Crystal  Symmetry  Method  Result
Cs2MnP4O12  P21/c  r²SCAN+U shifted to the HSE06 gap  n(589 nm) nearly ⊥ ab 1.59; 589 nm refractive index along an indicatrix axis inclined at 8° to a 1.60; refractive index n along [010] at λ = 589 nm 1.61
Ra2MnZn2As2O2  I4/mmm  DFT (r2SCAN)  radium electric field gradient (V_zz) -5.96 ×10²¹ V/m²; EFG asymmetry (Ra) 0.00; manganese electric field gradient (V_zz) 14.0 ×10²¹ V/m²; EFG asymmetry (Mn) 0.00; Mn quadrupolar coupling magnitude 112 MHz; highest Mn NQR frequency 33.5 MHz
Ge(PO4)F  Pnma  hybrid DFT (HSE06)  calculated direct gap E_g^dir 5.47 eV; calculated E_gap with SO coupling 5.47 eV
Hg3CrO5  Pca21  r²SCAN+U  calculated energy band gap 1.9 eV
CsHg3Cl7  C2/m  r²SCAN+rVV10 shifted to the HSE06 gap  long-wavelength index of refraction 1.93; high-frequency dielectric constant ε_∞ 3.72; refractive index at a wavelength of 589 nm 1.98; long-wavelength Δn 0.285; Δn at 589 nm 0.317; ν_d 23
ordered Zr0.5Ti0.5Fe2  P-3m1  DFT (r2SCAN)  Zr 4d PDOS at E_F (states/eV/Zr atom) 0.51; Ti 3d PDOS at E_F (states/eV/Ti atom) 0.52; Fe 3d PDOS at E_F (states/eV/Fe atom) 0.41
PbTaSe2  P-6m2  DFT (r2SCAN)  plasma frequency ω_p 4.04 eV; rms Fermi velocity ⟨v_F²⟩^(1/2) 6.31 ×10⁵ m/s; bulk resistivity × electron mean free path 21.3 ×10⁻¹⁶ Ω m²; smallest principal plasma frequency 2.33 eV; highest plasma frequency ω_p in any direction 4.67 eV; best-axis ρλ 16.4 ×10⁻¹⁶ Ω m²
InTaS2  P63/mmc  DFT (r2SCAN)  reflectance dip wavelength 460 nm; R at the reflectance dip 28 %